Calculated properties

(110)-oriented Cu$_{2}$IrNi surface (P4mm, #99), 3.7 Å thin film by MGGAC => calculated band gap 0.00 eV
C$_{3}$NY$_{8}$ (R$\bar{3}$m, #166), neutral antisite N on the C sublattice (N$_{C}$), 24-atom supercell, referenced to the pure elements by r²SCAN+SOC => defect formation energy -2.34 eV
In$_{3}$Mg$_{19}$Sn$_{2}$ (P1, #1), near configuration by DFT-HSE06 (remark: doubtful: it includes the strain energy of another functional's geometry) => interaction energy of the pair (negative for attraction) 0.135 eV
B$_{6}$Hf$_{2}$Sc (P$\bar{3}$1m, #162), Hf-site W (W$_{Hf}$), 1-in-12 replacement by DFT-r2SCAN => density of states within about 0.4 eV of the Fermi level 0.126 states/eV per atom
BeCN$_{2}$ (I$\bar{4}$2d, #122) by DFT-r2SCAN => lattice constant a 7.722 Å, lattice constant c 5.053 Å
(110)-oriented Pb$_{7}$S$_{2}$Se$_{2}$Te$_{3}$ surface (P$\bar{1}$, #2), 8.5 Å thin film by DFT-HSE06 => surface energy 0.27 J/m²
(110)-oriented CMo$_{2}$N$_{3}$Nb$_{2}$ surface (P2/m, #10), 5.1 Å thin film by DFT-PBEsol => surface energy 2.52 J/m²
AlGdNi (P$\bar{6}$2m, #189) by PBEsol+SOC => net moment 2.36 μB per atom
Ca$_{2}$GaPt$_{7}$Si$_{3}$ (I$\bar{4}$m2, #119), Ca-site Hf (Hf$_{Ca}$), 1-in-4 replacement by DFT-r2SCAN => lattice constant c 27.39 Å, mean distance from the doped site to its 14 nearest neighbours 3.070 Å, change in volume per atom -1.381 %
InSb2Te4 (R-3m), sheet, 1 layer by DFT (LDA) => energy of formation -0.10 eV per atom
HfPdCuIn (F-43m), (110) surface, 9.1 Å film by DFT-r2SCAN => density of states within about 0.2 eV of the Fermi level 0.530 states/eV per atom
NSZr$_{4}$, film with its surfaces parallel to the (110) planes, thickness ≈ 8 Å, indexed as {100} in the underlying tetragonal cell, O substituted for the outermost S by DFT-r2SCAN => density of states within about 0.2 eV of the Fermi level 0.800 states/eV per atom
LaCe5CoSn2 (Amm2) by DFT-PBEsol (remark: doubtful: the cell and its end members may not have kept one structure) => energy of mixing from La6CoSn2 and Ce6CoSn2 in the P-62m structure 16.48 meV/atom
Li2CdGeS4 (Fmm2) by HSE06+BSE => refractive index at 589 nm with excitons 2.472
YFeB (P4/nmm), (100) surface, 3.5 Å film by DFT-HSE06 => density of states within about 0.2 eV of the Fermi level 0.432 states/eV per atom, spin polarisation near the Fermi level 58.52 %, largest spin moment on one atom 2.197 μB
Zr4IrPt (P4/mcc), (101) surface, 8.4 Å film by r²SCAN+SOC (remark: doubtful: it includes the strain energy of another functional's geometry) => surface energy 1.84 J/m²